DFT results

Q: What does r²SCAN give for a (0 1 0)-oriented surface of aluminum antimonate (Cmmm, #65)?
A: The surface energy is 0.81 J/m2.